crystal, space group, functional, magnetic anisotropy constant [MJ/m³], magnetic anisotropy energy [meV per magnetic atom]
Mn3FeIr4, "Pmmm, no. 47", r2SCAN + spin-orbit coupling, 1.20, 0.20